DFT results

Task: estimate the ωB97M-V/SMD//B3LYP-D4 with no outer waters result for aqueous [Fe(NO2)(H2O)5]²⁺ (pentagonal bipyramidal, sextet, ligand bound by 2 O; ligand, in any protonation state: nitrite).
Answer: lowest Wiberg bond order from Fe to the ligand's O 0.26, highest Wiberg bond order from Fe to the ligand's O 0.27, lowest Fe–O(H2O) WBI 0.18 and maximum Fe–OH₂ Wiberg bond index 0.26